DFT results

With r²SCAN, we obtain for CoAl3 [Pm-3m, No. 221] (-3% uniaxial strain parallel to [111]) a lowest optical-branch frequency at the BZ center (negative for an imaginary mode) of 152.2 cm-1.

Calculations on zinc-blende CdTe [F-43m] (+2.4% uniaxial strain along [001]) with rSCAN yield a strain energy of 1.473 meV/atom and a uniaxial stress σ (positive in tension) of 0.615 GPa.

With PBEsol, we obtain for MgY2Ge2 [P4/mbm, No. 127] (-3% biaxial strain parallel to (100)) a lattice parameter c of 4.063 angstrom, a mass per unit volume of 5.517 g/cc, a nearest-neighbor distance averaged over all atoms of 2.699 angstrom, a shortest Mg–neighbor distance in the first coordination shell of 2.768 angstrom, a longest Mg–X distance (X = first-shell neighbor) of 2.926 angstrom and a lattice strain perpendicular to the (100) planes of 2.304 %.

With r²SCAN, we obtain for TaAl [Cmmm, No. 65] a mass per unit volume of 10.43 g/cc, a nearest-neighbor distance averaged over all atoms of 2.818 angstrom, a lattice parameter c of 4.187 angstrom and a ⟨dNN⟩ (Ta site, 14-fold coordination) of 3.000 angstrom.

Calculations on MgZn2O3 [P-3m1, No. 164] with PET-MAD-S 1.6 (machine-learned potential) yield a mean atomic volume of 9.6 Å³/atom.

Calculations on Sn5SSe4 [R-3m, No. 166] (-0.5% biaxial strain parallel to (0001)) with PBEsol yield a mean atomic volume of 25.6 Å³/atom.

Calculations on W2MoC2Si [Amm2, No. 38] (strained +6.75% in shear between [001] and [010]) with LDA yield a N(E) within ~0.2 eV of EF of 0.426 states/eV per atom, a strain energy of 7.957 meV/atom and a τ_shear of 3.591 GPa.

With PET-OMAD-S (machine-learned potential), we obtain for Ga6N5P [P3m1, No. 156] a ΔEf of -0.45 eV atom⁻¹.